Within transition-state theory on PBE0-D3(BJ), the gas-phase reaction Mg(OtBu)2 + NH3 → Mg(NH2)(OtBu) + tBuOH (remark: not checked against measurements; the saddle lies below the separated products; the reactants first form a complex; the barrier from the reactants' complex may be much higher) is found to have a lg(k′/s⁻¹) at 200 °C and 100 Pa coreactant partial pressure, pseudo-first-order of 1.9, a lg(k′/s⁻¹) at 300 °C and 100 Pa coreactant partial pressure, pseudo-first-order of 3.1 and a lg(k′/s⁻¹) at 400 °C and 100 Pa coreactant partial pressure, pseudo-first-order of 3.9.